Simulation summary

| Crystal | Case | Theory | Remark | Average E_seg per solute atom with respect to the preferred site in bulk Ru, negative if bound [eV] |
|---|---|---|---|---|
| O at the 86° (8 -9 1 5)/(4 -3 -1 -15) asymmetric GB in hcp Ru | lowest arrangement found, 1.93 solute atoms per nm² | PBEsol | not checked against measurements; the solute changed the boundary's structure | -2.83 |